Calculated properties

| Crystal | Space group | Functional | Result |
|---|---|---|---|
| SrEuSe$_2$ | I4$_1$/amd | r2SCAN meta-GGA | largest atomic magnetic moment 6.86 Bohr magnetons; magnetization 0.68 T; absolute value of the spin polarization at E$_F$ 100 %; energetic preference for ferromagnetism over the lowest-lying alternative ordering 4 meV per magnetic atom |
| Ba$_3$InO | Pm-3m | r2SCAN+rVV10 | largest atomic magnetic moment 0.29 Bohr magnetons; magnetization 0.05 T; absolute value of the spin polarization at E$_F$ 38 %; energetic preference for ferromagnetism over the lowest-lying alternative ordering 16 meV per magnetic atom |
| CeSc$_2$In | P4/mmm | DFT (PBE) | largest atomic magnetic moment 0.68 Bohr magnetons; magnetization 0.00 T; absolute value of the spin polarization at E$_F$ 0.0 %; energetic preference for ferromagnetism over the lowest-lying alternative ordering -2 meV per magnetic atom |
| CoFeHTeO6 | Pc | r2SCAN+U | largest atomic magnetic moment 3.99 Bohr magnetons; magnetization 0.23 T; energetic preference for ferromagnetism over the lowest-lying alternative ordering -31.5 meV per magnetic atom |